formula, space group, functional, remark, result
CoCr₂P₃, "Pm, monoclinic", r²SCAN, -, elastic stiffness C11 293 GPa; elastic stiffness C12 44.3 GPa; elastic stiffness C13 81.9 GPa; elastic stiffness C22 174 GPa; elastic stiffness C23 78.3 GPa; elastic stiffness C33 307 GPa
Sc4Ir7P6, Im-3m, r²SCAN, -, density of states at the Fermi level with spin-orbit coupling 0.38 per eV per atom; cohesive energy with SOC 5.80 eV/atom
BaSe₂, "I4₁/amd, tetragonal", r2SCAN+rVV10, -, electron effective mass 0.39 m_0
LaZr2Pt2, I4/mmm, r²SCAN, -, La 5d partial density of states at the Fermi level per eV per La atom 1.08; La 4f partial density of states at the Fermi level per eV per La atom 0.10; Zr 4d partial density of states at the Fermi level per eV per Zr atom 0.60; Pt 5d partial density of states at the Fermi level per eV per Pt atom 0.15
Al₂Ge₃La₂, "C2/m, monoclinic", r²SCAN, -, bulk modulus B 71 GPa
Nb₂TaW₃, "P4/mmm, tetragonal", r²SCAN, -, volume 16.8 Å³/atom
AuC₄Ti₆, "Cmcm, orthorhombic", r²SCAN, -, density of states at the Fermi level with spin-orbit coupling 0.36 per eV per atom
Pt3In2, P63/mmc, r²SCAN, -, average QTAIM charge of Pt -0.62 e; average QTAIM charge of In 0.93 e
As₄Ca₃Co₂Cu₂, "P3̄m1, trigonal", r²SCAN, -, electronic density of states at the Fermi level N(EF) 0.32 per eV per atom
ClHI₂Rb₄, "P2/m, monoclinic", r2SCAN+rVV10, -, hull distance 34 meV atom⁻¹; atomisation energy per atom 2.70 eV/atom; density 3.30 g/cm^3; formation enthalpy with spin-orbit coupling -1.454 eV/atom
Cu₅Pd₆Se, "Immm, orthorhombic", r²SCAN, -, minimum palladium–copper bond distance d_min 2.51 angstrom; minimum palladium–selenium bond distance d_min 2.57 angstrom
Ag3Mg2PtO6, C2/m, r²SCAN, "metallic, and in good metals electrons carry most of the heat", Pugh's ratio B/G 3.32; compressional wave velocity 4.95 km s⁻¹; shear-wave speed cs 2.29 km s⁻¹; average sound velocity 2.58 km s⁻¹; θ_Debye 331 K; glass limit of κ_lat 0.99 W/(m·K)
AgCl₆Cu₂Pd, "P1̄, triclinic", r2SCAN+U+rVV10, -, per-atom electron population of the occupied Ag(4d) states 9.8; DOS-weighted average of E − EF over occupied Ag 4d states -3.03 eV; per-atom electron population of the occupied Cu(3d) states 9.8; DOS-weighted average of E − EF over occupied Cu 3d states -1.87 eV; per-atom electron population of the occupied Pd(4d) states 8.6; DOS-weighted average of E − EF over occupied Pd 4d states -3.31 eV
Au₂PdSn₄, "R3̄m, rhombohedral", r²SCAN, -, volume 23.0 Å³/atom
BaPtAgIn, R3m, r²SCAN, -, Ba 5d partial density of states at the Fermi level per eV per Ba atom 0.44; Pt 5d partial density of states at the Fermi level per eV per Pt atom 0.26; Ag 4d partial density of states at the Fermi level per eV per Ag atom 0.050; In 5s partial density of states at the Fermi level per eV per In atom 0.057; In 5p partial density of states at the Fermi level per eV per In atom 0.84
Co₆SbSc₁₂, "Im3̄, cubic", r²SCAN, -, per-atom electron population of the occupied Sb(5p) states 4.1; DOS-weighted average of E − EF over occupied Sb 5p states -3.45 eV
CrFeRh, I4mm, r²SCAN, -, Vzz(Rh) 1.21 ×10²¹ V/m²; asymmetry parameter of the electric field gradient at Rh 0.04
AsNi₄, "I4/m, tetragonal", r²SCAN, -, "resistivity × MFP, worst axis 7.98 ×10⁻¹⁶ Ω m²"
Nb₄Zn, "Fmmm, orthorhombic", r²SCAN, -, elastic stiffness C11 239 GPa; elastic stiffness C12 148 GPa; elastic stiffness C13 115 GPa; elastic stiffness C22 249 GPa; elastic stiffness C23 102 GPa; elastic stiffness C33 245 GPa
Ni₆Si₄Sr, "P6̄m2, hexagonal", r²SCAN, -, calculated band gap Eg 0.00 eV
K3NaCr2Cl9, P-3m1, r2SCAN+U+rVV10, -, hull distance 39 meV atom⁻¹; density 2.55 g/cm^3
CaCr₂InO₈, "I4̄m2, tetragonal", HSE06, -, calculated band gap Eg 1.93 eV
tetragonal Br₆K₂Te, -, r2SCAN+rVV10, -, occupied Br 4p band centre relative to the VBM -1.73 eV
Hf₂N₂O, "P2₁/m, monoclinic", r²SCAN, -, minimum hafnium–oxygen bond distance d_min 1.99 angstrom; minimum hafnium–nitrogen bond distance d_min 2.10 angstrom
Ca₅Ge₂P, "Pbam, orthorhombic", r²SCAN, -, average QTAIM atomic volume of Ca 16.2 Å^3; average QTAIM atomic volume of Ge 49.6 Å^3; average QTAIM atomic volume of P 42.9 Å^3
HgMgS₂, "Pna2₁, orthorhombic", r²SCAN, -, electronic band gap at the r2SCAN level without SOC 1.80 eV
BaBiEu₂Na₃Sb₂, "Amm2, orthorhombic", r2SCAN+rVV10, -, volume 32.1 Å³/atom
P₂SeTe₃Y₆, "C2/m, monoclinic", r2SCAN+rVV10, -, unscreened Drude ħω_p 2.76 eV; smallest eigenvalue of the unscreened plasma frequency tensor 1.98 eV; lowest plasmon frequency 16.34 eV; fraction of incident sunlight absorbed by an opaque specimen 57 %; fraction of daylight transmitted by a 10-nm-thick film 58 %; spectral width of the hyperbolic regime 0.65 eV
AlGaPt₂Y, "I4̄m2, tetragonal", r²SCAN, -, per-atom electron population of the occupied Y(4d) states 1.9; DOS-weighted average of E − EF over occupied Y 4d states -2.87 eV; per-atom electron population of the occupied Pt(5d) states 9.0; DOS-weighted average of E − EF over occupied Pt 5d states -3.95 eV; per-atom electron population of the occupied Ga(4s) states 1.1; DOS-weighted average of E − EF over occupied Ga 4s states -7.38 eV
Au₄CaMg₂Zn, "R3̄m, rhombohedral", r²SCAN, -, imaginary part of the interband dielectric function at 3 eV 7.9; imaginary part of the interband dielectric function at 5 eV 3.2
C₄Mg₃O₁₂Sn, "R32, rhombohedral", r2SCAN shifted to the HSE06 gap, -, zero-frequency electronic refractive index 1.77; high-frequency dielectric constant ε∞ 3.14; n(589 nm) 1.80; optical birefringence (λ → ∞) 0.199; birefringence at 589 nm 0.215; Abbe number 35
Pb6O4(BO3)(NO3), Pmmn, HSE06, -, calculated smallest direct gap 3.26 eV; calculated band gap including spin-orbit coupling 3.20 eV; calculated minimum direct band gap with spin-orbit coupling 3.28 eV